At the r2SCAN+rVV10 level, orthorhombic rubidium manganese sulfide Rb2Mn3S4 in No. 72 shows a mass density of 3.56 g/cm³, a decomposition energy ΔE_d (compound minus competing phases) of -80 meV per atom and a cohesive energy of 4.02 eV per atom. When it is measured, the density is 3.37 g/cm³ (orthorhombic, Cs2Mn3S4 type, single crystal, pycnometry).
At the AMSET without the carriers' screening of phonons (r2SCAN's bands fitted to HSE06's, with spin-orbit coupling) level, rhombohedral Bi2S2Te in No. 160 shows a μ_h (AMSET, 600 K) of 11 cm2/V·s, an AMSET-calculated p-type power factor maximized over carrier concentration at 600 K of 11.0 μW/(cm K²), an AMSET thermopower at 600 K for 10¹⁹ cm⁻³ hole doping of 351 uV/K, a dimensionless figure of merit at 600 K, optimized over hole concentration, for an assumed phonon thermal conductivity of 0.38, a μ_h (AMSET, 600 K, second-best axis) of 14 cm2/V·s and a hole POP scattering rate at 600 K (undoped crystal) of 194.3 per ps.
According to r2SCAN+rVV10, osarsite (AsOsS) in No. 14 has a largest principal value of the r2SCAN BTE lattice thermal conductivity tensor at 300 K of 35.66 W/m·K.
At the r²SCAN level, rhombohedral lithium copper zinc silicide Li19Cu2Zn3Si8 in No. 160 shows a mass density of 2.58 g/cm³, a decomposition energy ΔE_d (compound minus competing phases) of 20 meV per atom, a cohesive energy of 2.76 eV per atom and a D(E_F) of 0.13 per eV per atom.